Computed values

Within HSE06+SOC, n-type carriers in ReTeS [#216] is found to have a Seebeck coefficient (1e+18 cm⁻³ doping, 900 K) of 212 μV K⁻¹, a Seebeck coefficient (1e+19 cm⁻³ doping, 900 K) of 99 μV K⁻¹, a Seebeck coefficient (1e+20 cm⁻³ doping, 900 K) of -278 μV K⁻¹ and a Seebeck coefficient (1e+21 cm⁻³ doping, 900 K) of -157 μV K⁻¹.

YSc2N3 [P-3m1] was studied in r2SCAN meta-GGA, where its vib. free energy (50 K) equals 64 meV per atom, its vib. free energy (100 K) equals 63 meV per atom, its vib. free energy (200 K) equals 57 meV per atom, its vib. free energy (298 K) equals 42 meV per atom, its vib. free energy (600 K) equals -39 meV per atom and its vib. free energy (1000 K) equals -202 meV per atom.

Within r2SCAN+rVV10, Mn₃Sb₄(N₂H₄)₂(OH)₂S₈ [#2] is found to have a H a-axis RMS displacement at 298 K of 0.203 Å, an rms vibrational amplitude of H in the b direction at 298 K of 0.182 Å, a √⟨u_c²⟩ of H at 298 K of 0.220 Å, a S a-axis RMS displacement at 298 K of 0.127 Å, an rms vibrational amplitude of S in the b direction at 298 K of 0.123 Å and a √⟨u_c²⟩ of S at 298 K of 0.124 Å.

Within HSE06 hybrid DFT, p-type conduction in RbNdTe₂ [#166] is found to have a Seebeck coefficient (1e+18 cm⁻³ doping, 900 K) of 651 μV K⁻¹, a Seebeck coefficient (1e+19 cm⁻³ doping, 900 K) of 453 μV K⁻¹, a Seebeck coefficient (1e+20 cm⁻³ doping, 900 K) of 259 μV K⁻¹ and a Seebeck coefficient (1e+21 cm⁻³ doping, 900 K) of 99 μV K⁻¹.

Within r2SCAN meta-GGA, Li₂VO₂(PO₄) [#33] is found to have a mean on-site interatomic force constant (IFC) for Li of 49 N/m, a mean on-site interatomic force constant (IFC) for V of 683 N/m, a mean on-site interatomic force constant (IFC) for P of 998 N/m and a mean on-site interatomic force constant (IFC) for O of 325 N/m.

Within r2SCAN+U, Co3Sb4O6F6 [R3] (at 300 K) is found to have a κ_L,a of 1.4 W/(m·K), a lattice thermal conductivity along the b axis of 1.4 W/(m·K) and a κ_ph ∥ c of 1.5 W/(m·K).

Within r2SCAN meta-GGA, ordered Ba₀.₅Sr₀.₅AgSF [#99] (remark: signs depend on the cell's orientation) is found to have a bare electronic contribution to r33 of 0.04 pm/V, a bare electronic contribution to r13 of 0.27 pm/V and a bare electronic contribution to r51 of 0.33 pm/V.

CaAu₃Al₇ [#167] was studied in r2SCAN meta-GGA (remark: without LO-TO splitting), where its highest Γ-point phonon frequency equals 351 1/cm.